| compound | symmetry | case | theory | remark | result | measured |
|---|---|---|---|---|---|---|
| Hf3V8Cr | P-4m2 | - | r²SCAN | - | volume 16 Å³/atom | - |
| Nb6Mn6Zn2GeSi3 | P-6 | (20-21) surface plane | r²SCAN | - | surface energy 2.2 J/m2 | - |
| Nb4S5 | R3m | - | r²SCAN+rVV10 | - | density 5.84 g/cm³; energy above competing phases 61 meV/atom; cohesive energy 5.94 eV/atom; states at Fermi level 0.57 per eV per atom | - |
| V2SiSe5 | P21/m | - | r²SCAN+rVV10 | - | net moment 0.5 μB/atom | - |
| FeOBr (iron(III) oxybromide) | Pca21 | - | r²SCAN+U | - | calculated least direct gap 1.82 eV | - |
| Ba5B29O4 | C2 | - | r²SCAN | - | calculated least direct gap 0.10 eV | - |
| FeSiP | P4/nmm | - | r²SCAN | - | density 5.10 g/cm³; energy above competing phases 303 meV/atom; cohesive energy 4.29 eV/atom; states at Fermi level 0.22 per eV per atom | - |
| Ni2Sc2Te5 | C2/m | - | r²SCAN+rVV10 | - | net moment 0.0 μB/atom | - |
| Sc4ZrN2 | C2/m | - | r²SCAN | the magnetic order is undecided | net moment 0.0 μB/atom | - |
| Mg2BeSi3N6 | Cc | - | AFQMC on the volume (with the RPA's size correction) | - | bulk modulus by AFQMC 203 GPa; volume by AFQMC 9.82 Å³ per atom; correction by AFQMC to the volume 0.5 % | - |
| SrV4Si2 | Cmmm | - | r²SCAN | - | energy of formation -0.1 eV/atom | - |
| ScZn2Ge3 | R-3m | - | r²SCAN | - | energy of formation -0.3 eV/atom | - |
| Mn2Fe3F15 | C2/c | - | r²SCAN | - | energy of formation -2.7 eV/atom | - |
| IrMo3Te5 | P1 | - | r²SCAN+rVV10 | - | volume 28 Å³/atom | - |
| MnFeZr2O5N | P31m | - | r²SCAN+U, by a search for non-collinear orders | - | net moment with spins free to turn 0.00 μB per formula unit | - |
| famatinite Ga0.75Al0.25As | - | light: sun, lifetime: 1, gap: HSE06, bands: semilocal | HSE06, with r²SCAN's spin-orbit correction | - | calculated band gap in the cell 1.60 eV | Ga0.75Al0.25As (alloy, F-43m): band gap = 1.81 eV (film, 300 K, direct, reflectivity) |